Computed values

With HSE06 on r2SCAN+rVV10 geometries, we obtain for polar orthorhombic (Pca21) Hf0.5Zr0.5O2 with Y on 6.25% of the cation sites and compensating vacancies on 1.56% of the O sites (stress-free, one quasi-random Hf15Zr15Y2O63 cell, uniform polarization reversal through the tetragonal structure) (remark: not checked against measurements) a barrier height for polarization switching of 44.7 meV per formula unit. With HSE06 hybrid DFT, we obtain for N_{O}–Fᵢ in alpha-quartz silicon(IV) oxide (charge -1, spin 1/2, about C1 symmetry, nucleus: F with 1 Si at 1.72 Å, part of the defect, 2.22 Å from the atom with the most spin) a Voronoi spin population of the atom of 0.080 electrons, an atomic s spin population ρ_s (PAW sphere) of 0.002 electrons and a p-orbital spin population in the atom's PAW sphere of 0.073 electrons. With DD-r2SCAN, we obtain for the point defect Hfᵢ in Si (elemental silicon) (most favourable atomic arrangement for each defect charge) (remark: the spin is unsure) a lowest eigenvalue of the elastic dipole tensor in charge state 0 (positive for lattice expansion) of 6.8 eV, an intermediate principal elastic dipole component, charge 0 (sign convention: positive = expansive) of 7.1 eV and a P_1 in the 0 charge state (elastic dipole principal values ordered P_1 ≥ P_2 ≥ P_3, positive for dilatation of the crystal) of 7.1 eV. With r2SCAN+SOC + Boltzmann transport with a constant mean free path, we obtain for cubic Li₂IrIn [F4̄3m, cubic] (crystal structure from r2SCAN) (remark: the same calculation in r2SCAN missed its lab check; the mean Hall coefficient's sign depends on the scattering that is assumed) an ordinary Hall coefficient for ω_cτ ≪ 1 at 295 K (R_H < 0 for electrons) of -0.571 ×10⁻¹⁰ m³/C. With ωB97M-V//r2SCAN+rVV10, we obtain for the reaction Al(NMe2)* + F* + HNMe2(g) → Al(NMe2)2* + HF(g) at a top Al atom (originally bonded to 3 F and 3 O) on fluorinated α-Al2O3(0001), with 10.2 F per nm² (in a rebuilt form of the surface, 1.37 nm² cell) (remark: not checked against measurements; the starting site has a lower form; the surface has many rebuilt forms, and lower ones may exist) a reaction energy for uptake of the ligand of 0.44 eV. Calculations on the gas-phase dissociation RuF(CO) → RuF + CO with PBE0-D3(BJ)//ωB97X-D3(BJ) (remark: not checked against measurements) yield a bond dissociation energy (BDE) at 0 K of 2.18 eV. Calculations on the point defect Alᵢ in GaAs (gallium monoarsenide) (charge state +1) with HSE06 hybrid DFT yield an on-site force constant of Al along the softest direction of 7.6 eV/Å², an Al self-force constant in the principal direction of intermediate stiffness of 7.6 eV/Å² and a largest eigenvalue of the on-site force-constant matrix of Al of 12.6 eV/Å². Calculations on the gas-phase ligand exchange WH2Cp2 + Al(CH3)2Cl → WHCp2Cl + AlH(CH3)2 with ωB97X-D3(BJ) yield a length of the reacting W–H bond in the first reactant of 1.70 Å, a MBO of the reacting W–H bond in reactant 1 of 0.90, a Hirshfeld charge q_W in reactant 1 of 0.17 e, a r(Al-Cl) for the reacting bond of reactant 2 of 2.11 Å, an Al–Cl Mayer bond order in the second reactant (reacting bond) of 1.14 and a Hirshfeld charge at the Al center of the second reactant of 0.58 e. Calculations on a short-circuited IrO₂(101)/AlN(0001)/IrO₂(101) capacitor with a wurtzite film and O-terminated electrodes (8 cation planes thick, rutile IrO2 strained to fit the film, single domain, polarized from bottom to top, with one N moved from the film's outermost layer into the electrode at the bottom interface, one per 50 Å², neutral cell, planes counted from the interface that the polarization points away from) with r2SCAN+rVV10 (remark: not checked against measurements; an electrode reconstructed; the vacancy moved or changed its form; the defect is spread over several sites) yield an avg. cation Bader charge, cation plane no. 1 of 2.42 e, an avg. cation Bader charge, cation plane no. 2 of 2.40 e, an avg. cation Bader charge, cation plane no. 3 of 2.40 e, an avg. cation Bader charge, cation plane no. 4 of 2.40 e, an avg. cation Bader charge, cation plane no. 5 of 2.40 e and an avg. cation Bader charge, cation plane no. 6 of 2.40 e. With PBE0-D3(BJ)//ωB97X-D3(BJ), we obtain for the gas-phase reaction SiCl(CH3)3 + cyclo[OSiH2OSiH2] → Si(CH3)3(OSiH2OSiH2Cl) (second reactant: a molecular model of a siloxane ring of two Si; surface modeled: silica) (remark: not checked against measurements) an enthalpic barrier at 298 K from infinitely separated reactants along the singlet reaction path of 64.0 kJ mol⁻¹. With LAK on r2SCAN geometries, we obtain for an O atom (bonded to 3 In and 1 Zn; 3.43 Å from the defect) at an O vacancy (charge 0; the missing O was bonded to 1 In and 3 Zn; nearest metals In at 1.5 Å, Zn at 2.0 Å, Zn at 2.1 Å, Zn at 2.2 Å and Ga at 3.9 Å) in a-InGaZnO₄ (remark: such values missed their lab check; a learned potential made the glass; the sign means little, as η is near 1) a ¹⁷O quadrupolar coupling constant C_Q of 2.21 MHz. With PBE0-D3(BJ)/SMD//B3LYP-D4 with no outer waters, we obtain for the aqueous conversion of [Cu(SO4)(OH)(H2O)3]⁻ (square pyramidal, doublet, ligand bound by 1 sulfuryl O) to [Cu(SO4)(OH)(H2O)2]⁻ (square planar, doublet, ligand bound by 1 sulfuryl O) (balanced by liquid water; ligand, in any protonation state: sulfate) (remark: not checked against measurements) a standard Gibbs energy change (ΔG°, 25 °C) of 3.9 kJ mol⁻¹. With HSE06 on r2SCAN geometries, we obtain for an In atom (bonded to 6 O; 3.64 Å from the defect) at interstitial H (charge -1; as H on metal; nearest metals In at 1.8 Å, In at 2.0 Å, Ga at 2.8 Å, Zn at 3.3 Å and Zn at 3.4 Å) in amorphous indium gallium zinc oxide with an atomic ratio of In:Ga:Zn = 4:2:3 (remark: such values missed their lab check, which had only other elements; a learned potential made the glass; usually not the lowest form at this charge; includes a lasting rearrangement of the glass; the sign means little, as η is near 1) an indium-115 quadrupolar coupling C_Q of 144 MHz. Calculations on an O atom (in CO; bonded to C; one of 2 alike) of reacted W(CO)6 (split into C4O4W (on Al and Ru) and 2 × CO (on Ru)) on clean RuAl(110) surface (surface coverage 1.00 nm⁻²) with r2SCAN on r2SCAN+rVV10 geometries (remark: other products may be lower) yield an O Bader charge (ground state) of -1.14 e, an atoms-in-molecules (AIM) charge on O with the core vacancy present and its charge counted of -0.71 e, a Bader electron gain ΔN of the adsorbate in response to core ionization (overestimates the transferred charge) of 1.01 and a range (max − min) of O 1s shifts over like atoms in the initial-state approximation of 0.12 eV. With PBE0-D3(BJ)/SMD//B3LYP-D4, we obtain for the aqueous cleavage of the Si-O bond of Si(CH2NH2)(OH)2-OSiH3 (a cluster model of a low-k film or a silane's monolayer) by OH⁻ (3 further explicit waters, etchant at 1 mol/L, associative path) (remark: this method missed its lab check) a complexation free energy at 25 °C (reactant complex minus separated reactants) of -39.7 kJ mol⁻¹, a relative Gibbs energy of TS1 (Si-O bond forming and H transfer, 25 °C, separated reactants taken as zero) of 24.7 kJ mol⁻¹, a G_rel of the intermediate (adduct, 25 °C, separated reactants as reference) of -5.8 kJ mol⁻¹, a free energy of the second transition state (Si–O bond breaking) relative to the isolated reactants at 25 °C of 10.8 kJ mol⁻¹ and a Gibbs free energy of the product complex relative to the separated reactants at 25 °C of -34.7 kJ mol⁻¹. With r2SCAN-D4//ωB97X-D3(BJ), we obtain for gas-phase CF₃⁺ formation via e⁻ + As(CF₃)₃ → As(CF₃)₂ + CF₃⁺ + 2e⁻ (remark: not checked against measurements) a thermodynamic energy threshold E_thr at 0 K of 11.58 eV. With r2SCAN meta-GGA, we obtain for an In atom (bonded to 5 O and 1 H; to 5 O without the defect; 2.29 Å from the defect) at interstitial H (charge -1; as H on metal; nearest metals In at 2.0 Å, In at 2.1 Å, In at 2.3 Å, Zn at 2.8 Å and Ga at 3.4 Å) in amorphous indium gallium zinc oxide with an atomic ratio of In:Ga:Zn = 5:1:3 (remark: such values missed their lab check, which had only other elements; a learned potential made the glass; usually not the lowest form at this charge) an indium-115 quadrupolar coupling C_Q of -157 MHz and a η (EFG) of 0.62. With B2GP-PLYP-D3(BJ)//ωB97X-D3(BJ), we obtain for the gas-phase dissociation AlF(OH)2 → AlF(OH) + OH (remark: not checked against measurements) a bond dissociation energy (BDE) at 0 K of 5.46 eV. Calculations on gaseous SiCpCl3 (name: trichloro(cyclopentadienyl)silane) with ωB97X-D3(BJ) yield a ZPE correction of 2.462 eV. With r2SCAN+rVV10, we obtain for the removal of one surface atom as Cu(g) on Cu(110) surface carrying 8.4 adsorbed nitrogen atoms per nm², with no termination before adsorption (cell area 0.72 nm²) (remark: not checked against measurements; a rebuilt layer, which a real surface needn't reach; an upper bound) a minimum removal energy over the sites sampled, any ligands coming from the surface of 4.09 eV. Calculations on the reaction Co(NH3)* + NH3(g) → Co(NH3)2* at a top Co atom (originally bonded to 5 Cl) on CoCl2(10-14) (1.49 nm² cell) with RPBE//r2SCAN+rVV10 (remark: not checked against measurements) yield a reaction energy for uptake of the ligand of -0.34 eV. With r2SCAN+rVV10, we obtain for the rock-salt phase of Al₀.₆₇Sc₀.₃₃N containing 12.5 at.% Be (cation basis) with a compensating N-site vacancy fraction of 4.17% (fully relaxed, single Al₂₆Sc₁₆Be₆N₄₆ SQS) (remark: this method missed its lab check) an energy above the wurtzite phase of 81.8 meV per formula unit. Calculations on H solute at the Σ7(213̄0)[0001] STGB in hcp Ru (Γ = 1/0.61 atoms/nm²) with RPBE (remark: only its sign in r2SCAN was checked against measurements; the host has moments that may be an artifact) yield a free-surface minus interface segregation energy per solute atom (Rice-Wang, negative = embrittling), with the solute at its as-cleaved surface site of -0.52 eV. Calculations on P-substituted SiGe (F-43m, 0.926% P occupancy on the Si site, 2.2×10²⁰ cm⁻³) (ordered-alloy model without spin-orbit coupling, periodic arrangement of neutral dopant atoms, undoped bulk r2SCAN cell dimensions) with TASK on r2SCAN geometries (remark: the same calculation in HSE06 missed its lab check) yield a Fermi energy referenced to the VBM of 1.189 eV, an electron optical effective mass of 0.324 m_e and an unscreened plasma frequency of 0.961 eV.